Calculated properties

According to r²SCAN+rVV10, substitutional Ag on the W site in freestanding 2H-WSe2 monolayer (remark: a lower bound, as the guest's own compounds aren't counted; not checked against measurements) has an E^f(q = 0) at the W-rich limit, Ag chemical potential set by bulk fcc Ag of 5.36 eV and an E^f(q = 0) at the Se-rich limit, Ag chemical potential set by bulk fcc Ag of 3.74 eV.